monoclinic Mg2HfPd8 in No. 12 / r2SCAN meta-GGA / ε2 at 0.5 eV excluding the intraband (Drude) term: 65 / ε2 at 0.75 eV excluding the intraband (Drude) term: 43 / ε2 at 1 eV excluding the intraband (Drude) term: 39 / ε2 at 1.25 eV excluding the intraband (Drude) term: 34 / ε2 at 1.5 eV excluding the intraband (Drude) term: 28 / ε2 at 2 eV excluding the intraband (Drude) term: 22
MgZnGeO4 in Imma / r2SCAN meta-GGA / Ge–O nearest-neighbor distance: 1.78 Å / Mg–O nearest-neighbor distance: 2.07 Å / Zn–O nearest-neighbor distance: 2.09 Å
orthorhombic TiMoB4 in No. 71 / r2SCAN meta-GGA / principal EFG component Vzz at the Ti site: 2.00 ×10²¹ V/m² / Ti quadrupolar asymmetry parameter ηQ: 0.47 / Ti quadrupolar coupling constant CQ (absolute value): 12.0 MHz / maximum titanium nuclear quadrupole resonance (NQR) frequency: 2.51 MHz / principal EFG component Vzz at the Mo site: -4.27 ×10²¹ V/m² / Mo quadrupolar asymmetry parameter ηQ: 0.64
tetragonal YFe4B4 in No. 86 / r2SCAN meta-GGA / avg. Bader charge (Y): 1.78 e / avg. Bader charge (Fe): 0.25 e / avg. Bader charge (B): -0.69 e
YCu3Rh4O12 in Im-3 / r2SCAN+U / bare Drude plasma energy: 1.51 eV / absorptance averaged over the solar spectrum in the opaque limit: 68 % / daylight transmittance of a 10 nm film: 37 % / ⟨ε2^inter⟩ (800–2500 nm): 5.5
tetragonal TaNb2Ir3 in No. 123 / r2SCAN meta-GGA / intraband plasma frequency: 7.30 eV / rms Fermi velocity ⟨v_F²⟩^(1/2): 6.70 ×10⁵ m/s / interconnect figure of merit ρλ: 6.55 ×10⁻¹⁶ Ω m² / minimum plasma energy ħω_p: 6.76 eV / maximum plasma energy ħω_p: 7.55 eV / resistivity–mean free path product along the best axis: 5.89 ×10⁻¹⁶ Ω m²
tetragonal ZnNiGeO4 in No. 91 / r2SCAN+U / avg. Bader charge (Zn): 1.35 e / avg. Bader charge (Ni): 1.31 e / avg. Bader charge (Ge): 2.51 e / avg. Bader charge (O): -1.29 e
cubic inverse perovskite Ba3SnN / r2SCAN+rVV10 / net magnetic moment μ: 0.16 Bohr magnetons per atom
Sc3Ni2Zn in P4/mmm / r2SCAN meta-GGA / absorption cross section per unit volume of a small sphere in water from 400 to 700 nm: 20 μm²/μm³ / absorption cross section per unit volume of a small sphere in water from 700 to 1350 nm: 9.5 μm²/μm³
monoclinic Ti2NbS6 in No. 12 / r2SCAN+rVV10 / Re(ε) at 633 nm: 2.3 / absorptive part ε2 of the complex permittivity for 633 nm light: 14
monoclinic (NH4)3Ga2(PO4)3 in No. 15 / r2SCAN meta-GGA / rate of change of the band gap with pressure: 76.2 meV/GPa / calculated volume deformation potential of the band gap aV: -4.96 eV / calculated derivative of the smallest direct gap with respect to ln V: -4.96 eV / bulk modulus B: 65.1 GPa
Y3Sc3ReTe2 in P-62m / r2SCAN meta-GGA / ε2 at 0.5 eV excluding the intraband (Drude) term: 55 / ε2 at 0.75 eV excluding the intraband (Drude) term: 29 / ε2 at 1 eV excluding the intraband (Drude) term: 29 / ε2 at 1.25 eV excluding the intraband (Drude) term: 26 / ε2 at 1.5 eV excluding the intraband (Drude) term: 17 / ε2 at 2 eV excluding the intraband (Drude) term: 18